At the DFT (r2SCAN) level, Bi4In4K3 (Immm) shows a Drude plasma frequency calculated with r2SCAN of 3.21 eV, a ρ(300 K) for 8 nm × 8 nm wire from r2SCAN of 96.9 μΩ cm, an electrical resistivity due to phonon scattering at 77 K, calculated with Ziman's formula and the r2SCAN functional of 20.86 μΩ cm, an electron momentum relaxation time at 300 K (Drude model) of 5.51 fs, a r2SCAN relative temperature coefficient of the electron-phonon resistivity, d(ln ρ)/dT, at 300 K of 0.336 % per K and a resistivity anisotropy ρ_max/ρ_min (r2SCAN) of 1.73.

According to DFT (r2SCAN), the (110) surface of NbW2B4 (Immm) has an E_vac − EF of 4.5 eV.

According to r2SCAN, quasi-harmonic to first order, Al2SbP (I-42d) has a r²SCAN orientation-averaged coefficient of linear thermal expansion at 300 K of 4.3 10⁻⁶/K, an average linear thermal expansion coefficient from 300 to 1000 K calculated with r2SCAN of 5.1 10⁻⁶/K, a Grüneisen γ (300 K, r²SCAN) of 0.61 and a constant-volume thermal pressure coefficient at 300 K from the r2SCAN functional of 0.90 MPa/K.

According to DFT (r2SCAN), K2O7Zn6 (P4_2/mnm) has a magnetic moment per atom of 0.0 μB/atom.

According to DFT (r2SCAN), DyO2Rb (R-3m) has an enthalpy of formation of -3.0 eV per atom.

At the DFT (r2SCAN) level, LiMg8Au6 (R-3) shows an enthalpy of formation of -0.5 eV per atom.

According to DFT (r2SCAN), Cr5Si (Cmmm) has a volume of 12 Å³/atom.

According to r2SCAN+U, Al2V2O7 (C2/c) has a phonon mean free path at 50% cumulative lattice thermal conductivity at 300 K (BTE, r2SCAN+U) of 11.5 nm, a four-phonon scattering fraction for heat-carrying modes at 300 K from the Boltzmann transport equation with r2SCAN+U of 9.4 % and a proportion of r2SCAN+U κ_lat remaining with grain-boundary scattering in 50 nm grains at 300 K of 74.1 %.

At the r2SCAN+U level, alpha-potassium gadolinium tungstate shows a calculated E_gap of 4.2 eV. Experimentally, KGdW2O8 (C2/c) has a band gap of 4.05 eV.

At the HSEsol level, sulvanite Cu3NbSe4 (P-43m) shows an enthalpy of formation of -0.7 eV per atom.

According to DFT (r2SCAN), Sr4GeN4 (C2/c) has an enthalpy of formation of -0.8 eV per atom.

At the Eliashberg theory (on r2SCAN's linear response, with PBEsol's spin-orbit correction) level, TiTa2Nb2 (R-3m) (spin-orbit: if heavy) shows a ξ0 (clean limit) of 12.1 nm, a superconducting gap variation across the Fermi surface (r2SCAN, SOC-corrected where applicable) of 17 % and an electron–phonon coupling constant times mean square phonon energy (r2SCAN, including any spin–orbit correction) of 344 meV².

According to DFT (r2SCAN), calcium orthostannate (Pbam) has a largest principal value of the r2SCAN BTE lattice thermal conductivity tensor at 300 K of 16.96 W m⁻¹ K⁻¹.

According to r2SCAN with the coupling to phonons, Li3Au13 (Im-3m) has a r2SCAN Sommerfeld coefficient of 14.36 mJ/(mol K²).

At the r2SCAN, for the best-conducting or the mean polarisation level, Y5Co2Au (I4/mcm) (remark: above a zero of ε1 at 0.67 eV that is too damped to count) shows a lowest plasmon resonance energy (max-conductivity or avg. polarization) of 12.79 eV.

At the phonons alone in PBEsol, with the spins held in order, at 300 K level, FeZn (P4/mmm) shows a phonon-limited electron mean free path at 300 K of 26.3 nm and an electron-phonon resistivity ρe-ph at T = 300 K of 4.87 μΩ cm.